## an SnS-type monolayer of GeSe, at +2% strain along the armchair axis with the other axis held, relaxed from a polar start
PBEsol results
remark: not checked against measurements
valence band edge referenced to the upper vacuum level: -4.419 eV
energy of the conduction band bottom with the top-side vacuum level set to zero: -3.488 eV

## antiparallel bilayer of PtS2 on H-MoTe2 in AbA CbA stacking, stacking sequence read from the bottom up, capital letters denote anions, lattice-matched by strain
rev-vdW-DF2 results
remark: not checked against measurements
valence band edge referenced to the upper vacuum level: -5.505 eV
energy of the conduction band bottom with the top-side vacuum level set to zero: -4.800 eV

## a 3-layer stack of MoS2 in AbA BcB CaC stacking, sites lettered from the bottom, anions in capitals
rev-vdW-DF2 with spin-orbit coupling results
remark: not checked against measurements
valence-band maximum (VBM) at Γ vs. vacuum above the slab: -5.643 eV
fraction of the VBM state localized on layer 1 from the bottom: 15 %
fraction of the VBM state localized on layer 2 from the bottom: 58 %
fraction of the VBM state localized on layer 3 from the bottom: 28 %
E_CBM(0.53 Γ→K) − E_vac (top side): -4.609 eV
proportion of the conduction-band-edge state localised in layer 1 from the bottom: 42 %

## single-layer NbOCl2 with the NbOI2-type structure, biaxial strain ε = -4%, relaxation started from a polar configuration
r²SCAN+rVV10 results
remark: not checked against measurements; it has no polar well
vacuum-aligned VBM at S (upper-side vacuum): -6.305 eV
EC(Γ) − E_vac,top: -5.241 eV

## an antiparallel bilayer of SnSe2 in AbC AcB stacking, at -2% biaxial strain, sites lettered from the bottom, anions in capitals
LDA results
remark: not checked against measurements
valence band edge referenced to the upper vacuum level: -5.797 eV
energy of the conduction band bottom with the top-side vacuum level set to zero: -5.414 eV

## 5-layer-thick WS2 film stacked AbA-CaC-AcA-CbC-BcB, stacking listed bottom to top, anions in uppercase
LDA results
remark: not checked against measurements
valence band edge referenced to the upper vacuum level: -5.330 eV
energy of the conduction band bottom with the top-side vacuum level set to zero: -4.392 eV

## an SnS-type monolayer of SnSe, at -1% biaxial strain, relaxed from a polar start
HSE06 on r²SCAN+rVV10 geometries results
remark: not checked against measurements
valence band maximum relative to the vacuum above (at 0.78 of the way from Γ to X): -4.634 eV
E_CBM(0.80 Γ→Y) − E_vac (top side): -3.142 eV

## a parallel bilayer of H-MoTe2 in AbA BcB stacking, under a vertical pressure of 4 GPa, sites lettered from the bottom, anions in capitals
LDA results
remark: not checked against measurements
valence band edge referenced to the upper vacuum level: -4.666 eV
energy of the conduction band bottom with the top-side vacuum level set to zero: -4.156 eV

## a stack of MoS2, WS2 and WS2 (bottom to top) in AbA BcB AbA stacking, sites lettered from the bottom, anions in capitals, strained to a common lattice
HSE06 on r²SCAN+rVV10 geometries results
remark: not checked against measurements
valence-band maximum (VBM) at Γ vs. vacuum above the slab: -5.602 eV
fraction of the VBM state localized on layer 1 from the bottom: 13 %
fraction of the VBM state localized on layer 2 from the bottom: 62 %
fraction of the VBM state localized on layer 3 from the bottom: 25 %
conduction band minimum at K relative to the top vacuum level: -4.200 eV
proportion of the conduction-band-edge state localised in layer 1 from the bottom: 100 %

## single-layer GaS capped with an antiparallel HfS2 monolayer in the AbbA CbA arrangement, stacking sequence read from the bottom up, capital letters denote anions, lattice-matched by strain
LDA results
remark: not checked against measurements
valence band edge referenced to the upper vacuum level: -6.256 eV
energy of the conduction band bottom with the top-side vacuum level set to zero: -5.499 eV

## 4L WSe2 (AbA BaB AcA CaC), stacking listed bottom to top, anions in uppercase
rev-vdW-DF2 with spin-orbit coupling results
remark: not checked against measurements
valence-band maximum (VBM) at Γ vs. vacuum above the slab: -5.073 eV
fraction of the VBM state localized on layer 1 from the bottom: 6 %
fraction of the VBM state localized on layer 2 from the bottom: 32 %
fraction of the VBM state localized on layer 3 from the bottom: 48 %
fraction of the VBM state localized on layer 4 from the bottom: 15 %
E_CBM(0.56 Γ→K) − E_vac (top side): -4.119 eV

## 4-layer stack of BN in Ab Bc Ab Ba stacking, stacking listed bottom to top, anions in uppercase
LDA results
remark: not checked against measurements
valence band edge referenced to the upper vacuum level: -6.134 eV
energy of the conduction band bottom with the top-side vacuum level set to zero: -1.953 eV

## parallel heterobilayer of PtS2 on HfS2 with AbC BcA stacking, stacking sequence read from the bottom up, capital letters denote anions, lattice-matched by strain
r²SCAN+rVV10 results
remark: not checked against measurements
E_VBM relative to the top-surface vacuum level, at k = Γ + 0.27(K − Γ): -6.537 eV
fraction of the VBM state localized on layer 1 from the bottom: 19 %
fraction of the VBM state localized on layer 2 from the bottom: 81 %
energy of the conduction band bottom at M with the top-side vacuum level set to zero: -5.217 eV
proportion of the conduction-band-edge state localised in layer 1 from the bottom: 99 %
proportion of the conduction-band-edge state localised in layer 2 from the bottom: 1 %

## a bilayer of α-In2Se3-type Ga2Se3 (fourfold side down) in AbBcA BaAcB stacking, sites lettered from the bottom, anions in capitals
rev-vdW-DF2 results
remark: not checked against measurements; rough, as the gap is nearly or fully closed
valence band edge referenced to the upper vacuum level: -6.179 eV
energy of the conduction band bottom with the top-side vacuum level set to zero: -6.129 eV

## a bilayer of H-MoSTe (S-Mo-Te from the bottom) on MoSe2 in AbA BaB stacking, sites lettered from the bottom, anions in capitals, strained to a common lattice
LDA results
remark: not checked against measurements
valence band edge referenced to the upper vacuum level: -3.894 eV
energy of the conduction band bottom with the top-side vacuum level set to zero: -3.552 eV

## 5-layer stack of InSe in AbbA BccB CaaC AbbA BccB stacking, stacking listed bottom to top, anions in uppercase
r²SCAN+rVV10 results
remark: not checked against measurements
E_VBM relative to the top-surface vacuum level, at k = Γ + 0.07(K − Γ): -5.672 eV
fraction of the VBM state localized on layer 1 from the bottom: 10 %
fraction of the VBM state localized on layer 2 from the bottom: 25 %
fraction of the VBM state localized on layer 3 from the bottom: 31 %
fraction of the VBM state localized on layer 4 from the bottom: 24 %
fraction of the VBM state localized on layer 5 from the bottom: 10 %

## antiparallel bilayer of MoSe2 in AbA BaB stacking, stacking listed bottom to top, anions in uppercase
HSE06 on r²SCAN+rVV10 geometries results
remark: not checked against measurements
valence-band maximum (VBM) at Γ vs. vacuum above the slab: -5.589 eV
fraction of the VBM state localized on layer 1 from the bottom: 50 %
fraction of the VBM state localized on layer 2 from the bottom: 50 %
conduction band minimum at K relative to the top vacuum level: -3.805 eV
proportion of the conduction-band-edge state localised in layer 1 from the bottom: 50 %
proportion of the conduction-band-edge state localised in layer 2 from the bottom: 50 %

## CuInP2S6 (monolayer, structure type CuInP2S6), with -2% strain applied biaxially, initialized polar and then relaxed, upward dipole
r²SCAN+rVV10 results
remark: not checked against measurements
valence-band maximum (VBM) at Γ vs. vacuum above the slab: -5.861 eV
EC(Γ) − E_vac,top: -3.636 eV

## AbC AcB-stacked antiparallel bilayer ZrSe2, stacking listed bottom to top, anions in uppercase
rev-vdW-DF2 with spin-orbit coupling results
remark: not checked against measurements
valence-band maximum (VBM) at Γ vs. vacuum above the slab: -5.496 eV
fraction of the VBM state localized on layer 1 from the bottom: 80 %
fraction of the VBM state localized on layer 2 from the bottom: 20 %
energy of the conduction band bottom at M with the top-side vacuum level set to zero: -5.335 eV
proportion of the conduction-band-edge state localised in layer 1 from the bottom: 1 %
proportion of the conduction-band-edge state localised in layer 2 from the bottom: 99 %

## 1L SnS2 on 1L GaS in parallel orientation with AbbA BcA registry, stacking sequence read from the bottom up, capital letters denote anions, lattice-matched by strain
r²SCAN+rVV10 results
remark: not checked against measurements
E_VBM relative to the top-surface vacuum level, at k = Γ + 0.24(K − Γ): -6.375 eV
fraction of the VBM state localized on layer 1 from the bottom: 93 %
fraction of the VBM state localized on layer 2 from the bottom: 7 %
energy of the conduction band bottom at M with the top-side vacuum level set to zero: -5.101 eV
proportion of the conduction-band-edge state localised in layer 1 from the bottom: 2 %
proportion of the conduction-band-edge state localised in layer 2 from the bottom: 98 %

## a stack of WSe2, MoSe2 and WSe2 (bottom to top) in AbA BcB CbC stacking, sites lettered from the bottom, anions in capitals, strained to a common lattice
optB86b-vdW results
remark: not checked against measurements
valence band edge referenced to the upper vacuum level: -5.174 eV
energy of the conduction band bottom with the top-side vacuum level set to zero: -4.063 eV

## antiparallel bilayer of SnS2 on H-MoTe2 in AbA CbA stacking, stacking sequence read from the bottom up, capital letters denote anions, lattice-matched by strain
HSE06 on r²SCAN+rVV10 geometries results
remark: not checked against measurements
vacuum-aligned VBM at K (upper-side vacuum): -5.319 eV
fraction of the VBM state localized on layer 1 from the bottom: 100 %
fraction of the VBM state localized on layer 2 from the bottom: 0.00 %
energy of the conduction band bottom at M with the top-side vacuum level set to zero: -4.817 eV
proportion of the conduction-band-edge state localised in layer 1 from the bottom: 6 %
proportion of the conduction-band-edge state localised in layer 2 from the bottom: 94 %

## an SnS-type monolayer of SnTe, at +2% biaxial strain, relaxed from a polar start
PBEsol with spin-orbit coupling results
remark: not checked against measurements
valence band maximum relative to the vacuum above (at 0.78 of the way from Γ to X): -4.221 eV
conduction band minimum relative to the vacuum above (at 0.80 of the way from Γ to X): -3.605 eV

## stack of α-In2Se3 (fourfold side down), α-In2Se3 (fourfold side down) and α-In2Se3 (fourfold side up) (bottom to top) in AbBcA BaAcB AcBbA stacking, stacking listed bottom to top, anions in uppercase
optB86b-vdW results
remark: not checked against measurements; rough, as the gap is nearly or fully closed
valence band edge referenced to the upper vacuum level: -5.148 eV
energy of the conduction band bottom with the top-side vacuum level set to zero: -5.210 eV